DFT results

[harmonic transition-state theory on RPBE//rev-vdW-DF2] reaction Al(CH3CH(CH2)CH3)2(Me-amd)* → Al(CH3CH(CH2)CH3)(Me-amd)* + CH3CH(CH2)CH3* on Al-terminated RuAl(100), Me-amd: N,N'-dimethylacetamidinate: base-10 logarithm of the per-site reverse rate constant in s⁻¹ at 300 °C and unit coverages = 5.1, base-10 logarithm of the reactive sticking coefficient at 300 °C = -13.9
[DFT (r2SCAN)] annealed hcp Ru(11-20) surface with 7.5 randomly deposited C atoms per nm², mean of 2 realizations, slab cross-section 80 Å² (remark: not checked against measurements): k∥-conserving fraction of electron reflection = 0.41, probability of electron reflection into another band = 0.60
[r2SCAN+rVV10] InMe3 adsorbed on bare cubic TaN(100), distorted, molecular adsorption, coverage 0.65 nm⁻² (remark: the thin slab distorts; the surface is metastable, as it has a lower form; at best metastable, as a reacted form is lower in r2SCAN+rVV10): energy cost of deforming the surface to its adsorbed geometry = 0.26 eV, adsorbate contribution to the deformation energy = 0.64 eV, adsorbate-surface interaction energy relative to the deformed fragments = -2.57 eV, dispersion component of the adsorption energy from the nonlocal correlation functional = -0.63 eV
[r2SCAN on r2SCAN+rVV10 geometries] p(2×2)-O/Ir(111) (0.25 ML, fcc hollow), surface Ir atom (bonded to 9 Ir, and to N of the adsorbate; 1.1 Å below the adsorbate-free surface's top heavy atom) beside intact adsorbed HNMe2, areal coverage of 0.98 per square nanometer: ground-state q_Bader(Ir) = 0.12 e, Bader charge of Ir with the core hole (hole charge included) = -0.05 e
[scalar-relativistic r2SCAN] an isolated pair of neutral Br and Xe atoms, lowest electronic state found: energy of the second-lowest electron configuration found relative to the lowest at r = 0.3 Å = 0.56 eV, energy of the second-lowest electron configuration found relative to the lowest at r = 0.35 Å = 0.82 eV, energy of the second-lowest electron configuration found relative to the lowest at r = 0.5 Å = 0.25 eV, energy of the second-lowest electron configuration found relative to the lowest at r = 0.6 Å = 0.75 eV, energy of the second-lowest electron configuration found relative to the lowest at r = 0.7 Å = 0.65 eV, energy of the second-lowest electron configuration found relative to the lowest at r = 1 Å = 0.99 eV
[r2SCAN+rVV10] cubic (B1) GaN with 6.25% Mg on the cation sublattice and 2.08% compensating vacancies on the N sublattice, fully relaxed Ga45Mg3N47 supercell, one special quasi-random structure: average Bader charge of Ga = 1.74 e, average Bader charge of Mg = 1.72 e, average Bader charge of N = -1.78 e
[DFT-LDA] zinc blende AlN, under no external stress (remark: not checked against measurements): energy difference from the wurtzite phase, E − E_wurtzite = 45.1 meV per formula unit
[PBEsol ΔSCF on r2SCAN+rVV10 geometries] silanol-terminated SiO2 (α-cristobalite, (101) face) with 4.9 single ≡Si–OH sites per nm², N atom (in C8H12HfNO2; bonded to 2 C and Hf) of the adsorbed product of the step O-Hf(C5H5)(NMe2)2* + HCOOH → O-Hf(C5H5)(NMe2)(O2CH)* + HNMe2 (earlier: HfCp(NMe2)3 binds at O-H and loses NMe2 as HNMe2), areal coverage of 0.61 per square nanometer (remark: its lab check passed, but had no case like this; the product may have lower forms): N 1s XPS binding energy referred to the vacuum level of the surface before adsorption and calibrated to a single measured peak = 403.35 eV
[rev-vdW-DF2] cyclic fragment cyclo[CH2CH2CH2CH2CH2CH] adsorbed on Si-terminated MoSi2(112) in its tetragonal form (remark: this method missed its lab check): ΔE_form (ref. CH4(g) and H2(g)) = 3.13 eV
[DFT (r2SCAN)] amorphous In-Ga-Zn oxide (In:Ga:Zn = 1:3:6), O atom (bonded to 4 Zn; 2.93 Å from the defect) at an O vacancy (charge 0; the missing O was bonded to 1 Ga and 2 Zn; nearest metals Zn at 1.6 Å, Ga at 1.6 Å, Zn at 2.2 Å, Zn at 2.6 Å and Ga at 3.3 Å) (remark: not checked against measurements; a learned potential made the glass; with the core hole its sign may differ): initial-state O 1s core-level binding energy shift relative to the O average in the defect-free film = -0.04 eV, defect-induced initial-state shift in the O 1s binding energy of the same atom = 0.38 eV
[LC-ωPBE-D3(BJ)/SMD//B3LYP-D4 with no outer waters] aqueous conversion of [Cu(C7H6N2)(OH)(H2O)4]⁺ (octahedral, doublet, ligand bound by 1 ring N, protonated at ring N) to [Cu(C7H6N2)(OH)(H2O)2]⁺ (square planar, doublet, ligand bound by 1 ring N, protonated at ring N), balanced by liquid water; ligand, in any protonation state: benzimidazole (remark: not checked against measurements): change in standard Gibbs free energy at 25 °C = -14.0 kJ/mol
[HSE06 on r2SCAN+rVV10 geometries] P42/nmc tetragonal Hf0.5Zr0.5O2, Al on 6.25% of cation sites, compensating O vacancies on 1.56% of O sites, in-plane lattice fixed to the polar phase's (111) plane at -3% biaxial strain, most stable orientation of this phase, one Hf15Zr15Al2O63 special quasirandom structure (remark: the same calculation in r2SCAN+rVV10 missed its lab check; the tetragonal cell is distorted, and is tetragonal only on average): energy relative to the antipolar Pbca film = -63.4 meV per formula unit
[r2SCAN+rVV10//rev-vdW-DF2] reaction Rh(Me-amd)* + O* → Rh(CH3NC(CH3)NCH2)* + OH* on Rh(111), Me-amd: N,N'-dimethylacetamidinate (remark: the same calculation in rev-vdW-DF2 missed its lab check; the slab's lower magnetic state isn't used): energy barrier measured from the isolated adsorbed reactants = 1.06 eV
[HSE06 on r2SCAN geometries] In-Ga-Zn oxide (amorphous, 4:2:3 metal atomic ratio), O atom (bonded to 1 In, 1 Ga and 1 Zn; 3.04 Å from the defect) at an O vacancy (charge +2; the missing O was bonded to 3 In and 1 Ga; nearest metals In at 2.0 Å, In at 2.4 Å, In at 2.7 Å, Ga at 2.9 Å and In at 3.2 Å) (remark: such values missed their lab check; a learned potential made the glass): ¹⁷O quadrupolar coupling constant C_Q = 7.47 MHz
[rev-vdW-DF2//r2SCAN+rVV10] clean W(110), reaction Ta(NMe2)5 → Ta(NMe2)4* + NMe2* (Ta(NMe2)5 = pentakis(dimethylamido)tantalum) at a full inhibitor layer of (dimethylamino)trimethylsilane (bound by SiMe3(NMe2) → SiC5H14N* + ½ H2; 2.0 per nm²), 1.48 nm² supercell (remark: not checked against measurements; the inhibitors move aside, over an unknown barrier): energy of the transition state with respect to the separated reactants = 2.40 eV, activation barrier from the adsorbed state = 2.94 eV, TS energy on the inhibited surface relative to that on the uninhibited surface, each at its best site = 4.44 eV
[RPBE] NH3 adsorbed on the clean TiN(100) surface, molecular adsorption, coverage 0.86 nm⁻² (remark: the same calculation in r2SCAN+rVV10 missed its lab check): ΔE_ads (negative means binding) = -0.41 eV